DFT results

compound & symmetry & method & remark & result \\
\hline
KMoSbO5 & P21/c & r²SCAN & - & elastic tensor component C44 19.7 GPa; elastic tensor component C55 19.7 GPa; elastic tensor component C66 19.1 GPa; elastic tensor component C15 -0.4 GPa; elastic tensor component C25 2.0 GPa; elastic tensor component C35 -2.2 GPa \\
HfTi4Mn & C2/m & r²SCAN & - & elastic tensor component C46 -9.1 GPa \\
Bi2Mo3O10(TeO3)2 & C2/c & r²SCAN & - & elastic tensor component C11 92.8 GPa; elastic tensor component C12 27.5 GPa; elastic tensor component C13 22.7 GPa; elastic tensor component C22 111 GPa; elastic tensor component C23 36.1 GPa; elastic tensor component C33 94.9 GPa \\
AlNi4La2Si3 & P-4m2 & r²SCAN & - & elastic tensor component C11 209 GPa; elastic tensor component C12 66.7 GPa; elastic tensor component C13 102 GPa; elastic tensor component C33 165 GPa; elastic tensor component C44 73.9 GPa; elastic tensor component C66 34.4 GPa \\
InMg2Sr5 & Pbam & r²SCAN & - & elastic tensor component C11 32.3 GPa; elastic tensor component C12 5.9 GPa; elastic tensor component C13 10.8 GPa; elastic tensor component C22 35.1 GPa; elastic tensor component C23 14.8 GPa; elastic tensor component C33 38.3 GPa \\
Mo2W2Nb3 & P-1 & r²SCAN & - & elastic tensor component C45 -19.0 GPa; elastic tensor component C46 -23.2 GPa; elastic tensor component C56 -2.4 GPa \\
β-CeKF4 & - & r2SCAN+U & - & elastic tensor component C11 102 GPa; elastic tensor component C12 49.3 GPa; elastic tensor component C13 45.6 GPa; elastic tensor component C22 129 GPa; elastic tensor component C23 35.9 GPa; elastic tensor component C33 76.9 GPa \\
InAg3F7 & Cm & r²SCAN & - & elastic tensor component C11 85.2 GPa; elastic tensor component C12 57.6 GPa; elastic tensor component C13 56.1 GPa; elastic tensor component C22 78.1 GPa; elastic tensor component C23 58.2 GPa; elastic tensor component C33 103 GPa \\
MnMg3H7 & P63/mmc & r²SCAN & - & elastic tensor component C11 128 GPa; elastic tensor component C12 23.9 GPa; elastic tensor component C13 36.1 GPa; elastic tensor component C33 190 GPa; elastic tensor component C44 52.6 GPa \\
La2CoPtGe4 & Amm2 & r²SCAN & - & elastic tensor component C11 160 GPa; elastic tensor component C12 63.7 GPa; elastic tensor component C13 73.5 GPa; elastic tensor component C22 148 GPa; elastic tensor component C23 60.8 GPa; elastic tensor component C33 160 GPa \\
Ga5InPd2 & Immm & r²SCAN & - & elastic tensor component C11 107 GPa; elastic tensor component C12 60.1 GPa; elastic tensor component C13 99.1 GPa; elastic tensor component C22 149 GPa; elastic tensor component C23 61.7 GPa; elastic tensor component C33 142 GPa \\
Cu3Ag & C2/m & r²SCAN & - & elastic tensor component C11 171 GPa; elastic tensor component C12 124 GPa; elastic tensor component C13 116 GPa; elastic tensor component C22 218 GPa; elastic tensor component C23 98.0 GPa; elastic tensor component C33 191 GPa \\
RhFe2 & Cmmm & r²SCAN & - & elastic tensor component C44 127 GPa; elastic tensor component C55 127 GPa; elastic tensor component C66 82.6 GPa \\
Ta7Ba8O24 & P3m1 & r²SCAN & - & elastic tensor component C11 238 GPa; elastic tensor component C12 87.5 GPa; elastic tensor component C13 78.7 GPa; elastic tensor component C33 209 GPa; elastic tensor component C44 47.6 GPa; elastic tensor component C14 -0.6 GPa \\
TiCuTlTe3 & P21/m & r2SCAN+rVV10 & - & elastic tensor component C11 45.5 GPa; elastic tensor component C12 20.2 GPa; elastic tensor component C13 32.3 GPa; elastic tensor component C22 79.3 GPa; elastic tensor component C23 24.2 GPa; elastic tensor component C33 58.5 GPa \\
GaIn2Te4 & I-42m & r2SCAN+rVV10 & elastically unstable & elastic tensor component C11 48.3 GPa; elastic tensor component C12 13.7 GPa; elastic tensor component C13 15.6 GPa; elastic tensor component C33 14.4 GPa; elastic tensor component C44 15.0 GPa; elastic tensor component C66 -12.6 GPa \\
Na3Li3Al2F12 & Ia-3d & r²SCAN & - & elastic tensor component C11 94.7 GPa; elastic tensor component C12 32.0 GPa; elastic tensor component C44 29.7 GPa \\
zinc disulfate & P-1 & r²SCAN & - & elastic tensor component C44 22.4 GPa; elastic tensor component C55 28.2 GPa; elastic tensor component C66 19.3 GPa; elastic tensor component C14 -2.7 GPa; elastic tensor component C15 -2.6 GPa; elastic tensor component C16 -16.1 GPa \\
Sn3ZnRh2Ca2 & Cm & r²SCAN & - & elastic tensor component C11 92.9 GPa; elastic tensor component C12 42.8 GPa; elastic tensor component C13 41.2 GPa; elastic tensor component C22 141 GPa; elastic tensor component C23 78.5 GPa; elastic tensor component C33 101 GPa \\
ZnLa5Te4 & I4/m & r2SCAN+rVV10 & - & elastic tensor component C16 21.0 GPa \\
Y2PtGa & P21/m & r²SCAN & - & elastic tensor component C46 5.7 GPa \\
Al2Pt9Mo & P4/mmm & r²SCAN & - & elastic tensor component C11 356 GPa; elastic tensor component C12 203 GPa; elastic tensor component C13 205 GPa; elastic tensor component C33 350 GPa; elastic tensor component C44 115 GPa; elastic tensor component C66 120 GPa \\
NiGeF6 & R-3 & r2SCAN+U & - & elastic tensor component C11 82.0 GPa; elastic tensor component C12 -9.2 GPa; elastic tensor component C13 36.0 GPa; elastic tensor component C33 121 GPa; elastic tensor component C44 62.3 GPa; elastic tensor component C14 -26.7 GPa \\
MgZn2Se3 & Cc & r²SCAN & - & elastic tensor component C46 -9.3 GPa \\